First-principles data

compound & case & method & remark & result \\
\hline
an O vacancy with added 2 H near the interface of HfSiO4 on Si(001) & 0.4 Å into the amorphous HfSiO4 from interface 1, the upper (001) face of Si against HfSiO4 & HISS & one site in one model; its depth differs with its charge; not checked against measurements & passivation energy relative to H$_{2}$ molecules (negative if exothermic) with the Fermi level at Si midgap 0.00 eV \\
Ga vacancy with added 2 H near the interface of pseudomorphic Al0.25Ga0.75N on GaN(0001) & 4.2 Å into the Al0.25Ga0.75N from interface 1, the Ga face, (0001), of GaN against Al0.25Ga0.75N & r²SCAN & one site in one model; not checked against measurements & energy of reaction for passivation, with the atomic chemical potential fixed by H$_{2}$ molecules and E$_{F}$ at the centre of the GaN band gap (negative if energy is released) -4.88 eV \\
C_O with added H near the a-Al$_{2}$O$_{3}$/a-In$_{3}$GaZn$_{2}$O$_{8}$ interface & 5.3 Å into the amorphous In3GaZn2O8 from interface 1 & r²SCAN & one site in one model; includes a wider rearrangement of the stack; an unsure charge correction; the passivant doesn't stay bonded at the defect; its depth differs with its charge; not checked against measurements & ΔE of the passivation reaction with H$_{2}$ molecules as reference, E$_{F}$ = midgap of a-In$_{3}$GaZn$_{2}$O$_{8}$ (ΔE < 0 exothermic) -1.44 eV \\
a Ga vacancy with added 3 H near the interface of Si3N4 on the polar faces of Al0.25Ga0.75N & 3.2 Å into the Al0.25Ga0.75N from interface 1, the metal face, (0001), of Al0.25Ga0.75N against Si3N4 & HSE & one site in one model; not checked against measurements & energy of reaction for passivation, with the atomic chemical potential fixed by H$_{2}$ molecules and E$_{F}$ at the centre of the Al$_{0.25}$Ga$_{0.75}$N band gap (negative if energy is released) -7.04 eV \\
defect complex of an oxygen vacancy and an added hydrogen atom near the a-La$_{2}$O$_{3}$/a-SiO$_{2}$ heterointerface & 1.8 Å into the amorphous La2O3 from interface 1 & HSE & one site in one model; the defect moves or rebonds away from this site; a lower structure may be missing; the passivant doesn't stay bonded at the defect; includes a wider rearrangement of the stack; an unsure charge correction; not checked against measurements & ΔE of the passivation reaction with H$_{2}$ molecules as reference, E$_{F}$ = midgap of a-La$_{2}$O$_{3}$ (ΔE < 0 exothermic) -0.75 eV \\
boron substituting for silicon with added hydrogen close to the interface between Si$_{3}$N$_{4}$ and Si(001) & 3.8 Å into the Si from interface 1 & HSE & one site in one model; not checked against measurements & passivation energy relative to H$_{2}$ molecules (negative if exothermic) with the Fermi level at Si midgap -0.06 eV \\
indium substituting for silicon with added hydrogen close to the interface between HfO$_{2}$ and Si(001) & 3.0 Å into the Si from interface 1, the upper (001) face of Si against HfO2 & HISS & one site in one model; its depth differs with its charge; not checked against measurements & passivation energy relative to H$_{2}$ molecules (negative if exothermic) with the Fermi level at Si midgap -0.54 eV \\
C on Ga's site with added H near the interface of Si3N4 on the polar faces of GaN & 5.7 Å into the GaN from interface 1, the Ga face, (0001), of GaN against Si3N4 & HSE & one site in one model; the passivant doesn't stay bonded at the defect; not checked against measurements & energy of reaction for passivation, with the atomic chemical potential fixed by H$_{2}$ molecules and E$_{F}$ at the centre of the GaN band gap (negative if energy is released) -0.94 eV \\
O vacancy with 2 H atoms added near the interface between orthorhombic HfO$_{2}$(100) and amorphous SiO$_{2}$ & 0.3 Å into the orthorhombic HfO2 from interface 1 & HSE & one site in one model; includes a wider rearrangement of the stack; not checked against measurements & energy of the passivation reaction with H$_{2}$ molecules (negative if exothermic), Fermi energy at mid-gap of o-phase HfO$_{2}$ -0.40 eV \\
an O vacancy with added H near the interface of amorphous Al2O3 on amorphous SiO2 & 2.6 Å into the amorphous Al2O3 from interface 1 & r²SCAN & one site in one model; includes a wider rearrangement of the stack; a lower structure may be missing; not checked against measurements & ΔE of the passivation reaction with H$_{2}$ molecules as reference, E$_{F}$ = midgap of a-Al$_{2}$O$_{3}$ (ΔE < 0 exothermic) -0.21 eV \\
a Si dangling bond (backed by three O) with added H near the interface of SiO2 on Si(001) under 1.5% biaxial tension & 3.6 Å into the amorphous SiO2 from interface 2 & HSE & one site in one model; a lower structure may be missing; this method missed its lab check & passivation energy relative to H$_{2}$ molecules (negative if exothermic) with the Fermi level at Si midgap -1.96 eV \\
(V_S + 2H) defect near the interface of amorphous SiO$_{2}$ with a MoS$_{2}$ monolayer & 1.5 Å into the monolayer MoS2 from interface 1 & HISS & one site in one model; not checked against measurements & ΔE of passivation with a H$_{2}$ molecular reference at E$_{F}$ = E$_{midgap}$(1L MoS$_{2}$), negative = exothermic -0.36 eV \\
Si dangling bond (backed by three O) with added H near the interface of SiO2 on Si0.5Ge0.5(001) strained to Si & 3.2 Å into the amorphous SiO2 from interface 2 & r²SCAN & one site in one model; a lower structure may be missing; the same calculation in HSE06 missed its lab check & energy of reaction for passivation, with the atomic chemical potential fixed by H$_{2}$ molecules and E$_{F}$ at the centre of the Si$_{0.5}$Ge$_{0.5}$ band gap (negative if energy is released) -1.88 eV \\
C on N's site with added H near the interface of Al2O3 on GaN(0001) & 4.1 Å into the GaN from interface 1, the Ga face, (0001), of GaN against Al2O3 & r²SCAN & one site in one model; not checked against measurements & energy of reaction for passivation, with the atomic chemical potential fixed by H$_{2}$ molecules and E$_{F}$ at the centre of the GaN band gap (negative if energy is released) -0.06 eV \\
N on Ge's site with added H near the interface of pseudomorphic Si0.5Ge0.5 on Si(001) & 3.1 Å into the Si0.5Ge0.5 from interface 1 & HISS & one site in one model; the passivant doesn't stay bonded at the defect; not checked against measurements & energy of reaction for passivation, with the atomic chemical potential fixed by H$_{2}$ molecules and E$_{F}$ at the centre of the Si$_{0.5}$Ge$_{0.5}$ band gap (negative if energy is released) -0.45 eV \\
N vacancy with 2 H atoms added near the interface between Al$_{2}$SiO$_{5}$ and GaN(0001) & 1.5 Å into the GaN from interface 1, the Ga face, (0001), of GaN against Al2SiO5 & r²SCAN & one site in one model; the defect moves or rebonds away from this site; includes a wider rearrangement of the stack; not checked against measurements & energy of reaction for passivation, with the atomic chemical potential fixed by H$_{2}$ molecules and E$_{F}$ at the centre of the GaN band gap (negative if energy is released) 1.31 eV \\